DFT results

According to RPBE ΔSCF on r²SCAN+rVV10 geometries, a surface Ir atom (bonded to 9 Ir, and to C and Al of the adsorbate; 1.0 Å below the adsorbate-free surface's top heavy atom) beside reacted AlEt3 (split into C4H10Al (on Ir and O) and C2H5 (on O)) on p(2×2)-O/Ir(111) (0.25 ML, fcc hollow) (0.98 nm⁻² coverage) (remark: its lab check passed, but had no case like this; other products may be lower) has an Ir 4f7/2 binding energy (referenced to the Fermi level, calibrated to one measured line) of 60.41 eV and a ΔBE(Ir 4f7/2) vs. the substrate peak of -0.40 eV.